We ran LDA on tetragonal Fe2Ge2Ho [I4/mmm] (compare: elements) (remark: 4f moments left out) and found that its largest magnetic moment on any atom from DFT-LDA is 0.00 Bohr magnetons.
We ran r2SCAN+rVV10 on rhombohedral In3Se2Te2 [R-3m] and found that its plasma frequency anisotropy ω_p,mid/ω_p,max along the principal axes is 1, its α_sol (flat surface) is 60 %, its light transmittance τ_v of a layer of thickness 10 nm under daylight illumination is 44 %, its plasmonic FOM (−Re ε/Im ε) at 633 nm is 0.00, its reflectance (633 nm) is 33 % and its absolute reflectance anisotropy between polarizations at 633 nm is 5 points.
When trigonal Cu2ScTe4Y [P3m1] is calculated with r2SCAN+rVV10, the dn_avg/dP is 24.96 10⁻³ per GPa, the maximum stress-optic coefficient is 53.01 per TPa, the maximum acousto-optical figure of merit n⁶p²/(ρv³) for longitudinal sound waves is 62.87 10⁻¹⁵ s³/kg and the maximum Brillouin figure of merit n⁷p²/(ρv) is 4095.1 10⁻⁹ m² s/kg.
When the (010) facet of orthorhombic Ca3Cu4Si4 [Immm] is calculated with r2SCAN, the work function Φ is 3.9 eV.
When orthorhombic rubidium tetrafluoroaluminate [Pmmn] is calculated with Boltzmann equation in r2SCAN, the relative coherence contribution to the lattice thermal conductivity at 300 K (BTE, r2SCAN) is 19.09 %, the r2SCAN anisotropy ratio (max/min) of the lattice thermal conductivity κ_L at 300 K is 3.8, the smallest principal value of the lattice thermal conductivity tensor at 300 K calculated with the r²SCAN functional is 1.05 W/(m·K), the mean relative phonon linewidth at 300 K (r2SCAN) is 3.9 % and the average lattice thermal conductivity at 300 K from the Boltzmann transport equation with r2SCAN is 2.99 W/(m·K).
When chalcopyrite zinc tin diarsenide (temperature: 300) is calculated with r2SCAN, the κ_L along c at 300 K (r2SCAN-BTE) is 18.09 W/(m·K). As measured, it has a thermal conductivity of 15 W/(m K) (chalcopyrite, 300 K).
When tetragonal Al2GeTe [I-42d] is calculated with a fit to the RPA's screening (on r2SCAN's bands), the inverse range of the dielectric screening is 1.14 Å⁻¹.
When monoclinic OsTi5 [C2/m] is calculated with r2SCAN, the magnetic moment is 0.0 μB per atom.
When monoclinic O8ScTe2V [P21/c] is calculated with HSE06, the theoretical min. direct gap is 3.77 eV, the mass per unit volume is 4.16 g cm⁻³ and the energy above the convex hull of competing phases is 39 meV atom⁻¹. When it is measured, the density is 4.742 g/cm³ (calculated from unit cell).
When the (112) facet of tetragonal Al4ScV2 [I4/mmm] is calculated with PBEsol, the work function Φ is 4.2 eV.
When the (021) facet of orthorhombic Ba6Cd2Zn [Fmmm] is calculated with r2SCAN, the work function Φ is 2.5 eV.
We ran r2SCAN on the (102) facet of tetragonal BiCu2Y5 [I4/mcm] and found that its γ_surf is 1.1 J m-2.
We ran r2SCAN on cubic O12Sb4Sr3 [Im-3m] and found that its cell volume per atom is 14 A^3/atom.
When huntite-type yttrium gallium borate [R32] is calculated with r2SCANh, of the electrons alone, at long wavelengths, the refractive index anisotropy (Δn) is 0.076 and the optical refractive index is 1.795.
When monoclinic ScTe2 [C2/m] is calculated with r2SCAN, the phonon MFP at 50% of cumulative κ_L at 300 K from the Boltzmann transport equation with r2SCAN is 27.9 nm and the relative weight of four-phonon processes in the scattering of heat-conducting phonons at 300 K (r2SCAN Boltzmann transport) is 9.4 %.
When monoclinic CdPSbSn [Cc] is calculated with r2SCAN+rVV10, the B_0 is 55 GPa.